DFT results

formula & symmetry & case & functional & remark & result & expt. \\
\hline
SSeW & #8 & neutral W vacancy defect (next to 1 S and 5 Se), supercell size: 24 atoms, reference: pure elements & DFT (LDA) & doubtful: it includes the strain energy of another functional's geometry & formation enthalpy 4.90 eV & - \\
Bi2O2S & I4/mmm & (101) surface, 3.6 Å film & DFT-PBEsol & - & electron affinity (EA) 3.39 eV & - \\
A-La$_{2}$O$_{3}$ & - & F atom occupying an O lattice site (4-fold site), sublattice concentration 1/18 & revPBE+D3(BJ) & - & calculated largest spacing between adjacent energy levels near the Fermi level 3.933 eV; calculated highest occupied to lowest unoccupied eigenvalue gap 0.000 eV & undoped La2O3 (P-3m1): band gap 6.0 eV \\
antifluorite Na$_{2}$Se (110) surface & - & film thickness 9.7 Å & DFT (LDA) & - & calculated minimum vertical band gap 2.019 eV & - \\
As$_{2}$Co$_{2}$Th (100) surface & #129 & film thickness 4.1 Å & MACE-MPA-0 (machine-learned potential) & - & E$_{surf}$ 1.08 J/m2 & - \\
Ga2AlPAs2 & I-4m2 & neutral Al-on-Ga antisite, 30-atom cell & HSE06@PBE & - & calculated largest spacing between adjacent energy levels near the Fermi level 2.091 eV; calculated highest occupied to lowest unoccupied eigenvalue gap 2.091 eV & - \\
Ag (0001) surface & #166 & film thickness 21.0 Å & revPBE & doubtful: it includes the strain energy of another functional's geometry & E$_{surf}$ 0.58 J/m2 & Ag (Fm-3m): mean surface energy 1.12 J/m² (solid at melting point) \\
Co$_{3}$MgO$_{4}$ (100) surface & #12 & film thickness 9.5 Å & rigid-ion Morse (force field) & not the ground state & E$_{surf}$ 2.50 J/m2 & - \\
α-quartz O$_{2}$Si (0001) surface & - & film thickness 5.5 Å & non-SCC DFTB (tight binding) & - & E$_{surf}$ 1.60 J/m2 & O2Si (quartz, P3121): mean surface energy 0.78 J/m² (powder) \\
ordered Cd$_{0.75}$Zn$_{0.25}$S & #215 & - & PBEsol+U & - & calculated band gap E$_{g}$ 1.22 eV & - \\
CCdSiTe (11$\bar{2}$0) surface & #160 & film thickness 3.9 Å & DFT (LDA) & - & calculated band gap E$_{g}$ 1.37 eV & - \\
PtCu3 & Pm-3m & (111) surface, 6.5 Å film & DFT-PBE & - & calculated band gap E$_{g}$ 0.00 eV & bulk PtCu3 (ordered L1_2, Pm-3m): band gap 0 eV (metallic, no gap) \\
CrN$_{2}$Ti & #166 & W atom occupying a Ti lattice site, sublattice concentration 1/7 & DFT-r2SCAN & - & unit cell dimension a 3.001 angstrom; cell length c 14.20 angstrom; average distance from the dopant site to its 6 nearest neighbors 2.125 angstrom; per-atom volume change ΔV/V$_{0}$ 0.626 % & - \\
ordered HgS$_{0.5}$Te$_{0.5}$ (11$\bar{2}$0) surface & #160 & film thickness 6.6 Å & DFT (LDA) & - & electron affinity (EA) 4.76 eV & - \\
ordered InP$_{0.5}$As$_{0.5}$ (001) surface & #198 & film thickness 7.4 Å & DFT-HSE06 & doubtful: the cells may differ in a second way, such as a distortion that only some of them made, so their differences needn't come from the stated change & calculated band gap E$_{g}$ 1.96 eV & - \\
cubic CoGe (001) surface & - & film thickness 11.6 Å & optB86b-vdW & doubtful: it includes the strain energy of another functional's geometry & E$_{surf}$ 1.65 J/m2 & - \\